Calculated properties

Compound, Case, Method, Remark, E(+4/+3) − EV in bixbyite In2O3 [eV]
"C substituting for O, with extra H, close to the interface of amorphous Al2O3 with bixbyite-type In2O3(001)", "6.2 Å inside the bixbyite In2O3 layer, measured from interface 1", DFT-HSE06, one site in one model; a metastable level; includes a wider rearrangement of the stack; an unsure charge correction; this method missed its lab check, 1.12